Calculated properties

crystal  symmetry  method  bulk modulus K [GPa]
AlPd$_5$Hf  P4/mmm  DFT-HSE06  165
monoclinic Ag$_2$CO$_3$  -  DFT-r2SCAN  67
BaRhAg2In4  R-3m  DFT-PBEsol  60
Nb$_7$TaN$_{12}$  Pm  PET-OMAD-S (machine-learned potential)  311